Computed values

Q: What does r²SCAN+rVV10 give for tetragonal Ba4SnS5 in I4/m?
A: The magnetic moment is 0.00 μB per atom.